Computed values

Q: What does WC give for YScAl₂ (P4/mmm, No. 123) (remark: doubtful: it includes the strain energy of another functional's geometry)?
A: The formation energy referenced to the Pm-3m phases of YAl and ScAl is 34.92 meV atom⁻¹.